r²SCAN gives Al7PAs2Sb4 (No. 160) a hole mass (harmonic mean over directions) of 0.287 m_e.